First-principles data

## (0001) surface of α-quartz SiO2 at 9.7 F nm⁻², after substitution of 0.7 O nm⁻² by 2 F apiece, surface area of 1.44 nm² per cell
r2SCAN+rVV10 results
remark: from a provisional projection
ICOHP(F-Si), mean for added F bonded to 1 Si: -9.21 eV
ICOBI-derived mean bond order of F–Si bonds formed by added F having 1 Si in the first coordination shell: 0.68

## monolayer F-terminated Si(111) (one F per top Si atom) after uptake of a further 1.7 F atoms per nm², surface area of 1.15 nm² per cell
r2SCAN+rVV10 results
remark: a rebuilt layer, which a real surface needn't reach; from a provisional projection
ICOHP(F-Si), mean for added F bonded to 1 Si: -8.26 eV
ICOBI-derived mean bond order of F–Si bonds formed by added F having 1 Si in the first coordination shell: 0.65